Task: estimate the r2SCAN+rVV10 result for melt-quenched amorphous Zn29.2In11.2Sn4.5O55.1 (remark: a learned potential made the glass).
Answer: average Born effective charge of In 3.22 e, average Born effective charge of O -2.10 e, average Born effective charge of Sn 3.91 e and average Born effective charge of Zn 2.12 e

Q: What does r2SCAN+rVV10 give for melt-quenched amorphous In31.2Zn11O57.8 (remark: a learned potential made the glass)?
A: The average Born effective charge of In is 3.23 e, the average Born effective charge of O is -2.15 e and the average Born effective charge of Zn is 2.14 e.

Task: estimate the r2SCAN+rVV10 result for melt-quenched amorphous In26.4Zn8.7Ga3.7Sn2.5O58.8 (remark: a learned potential made the glass).
Answer: average Born effective charge of Ga 2.93 e, average Born effective charge of In 3.24 e, average Born effective charge of O -2.12 e, average Born effective charge of Sn 3.92 e and average Born effective charge of Zn 2.16 e

Task: estimate the r2SCAN+rVV10 result for melt-quenched amorphous Sn20.3Zn11.5In6.5O61.8 (remark: a learned potential made the glass).
Answer: average Born effective charge of In 3.31 e, average Born effective charge of O -2.08 e, average Born effective charge of Sn 4.03 e and average Born effective charge of Zn 2.19 e